{"formula": "monoclinic MoO2", "sg": "P21/c", "xc": "r2SCAN, from the optical spectrum", "plasma energy of the free electrons [eV]": 2.45}
{"formula": "LiCd3", "sg": "Pm-3m", "xc": "r2SCAN, from the optical spectrum", "plasma energy of the free electrons [eV]": 8.47}
{"formula": "Cs6O", "sg": "I4/mmm", "xc": "r2SCAN, from the optical spectrum", "plasma energy of the free electrons [eV]": 1.93}
{"formula": "LuY6SbSe7", "sg": "F-43m", "xc": "r2SCAN, from the optical spectrum", "plasma energy of the free electrons [eV]": 3.68}